Ti₂Fe₂Ir₂AlGa in P4̄m2, tetragonal / r2SCAN / cell parameter a: 4.210 Å / length of lattice vector c: 5.956 Å / D_calc: 10.83 g/cm³ / mean nearest-neighbour distance: 2.573 Å
Hg₃STe₂ in P1, triclinic / PBEsol / cell parameter a: 4.475 Å / length of lattice vector b: 7.581 Å / length of lattice vector c: 10.74 Å / D_calc: 8.806 g/cm³ / mean nearest-neighbour distance: 2.573 Å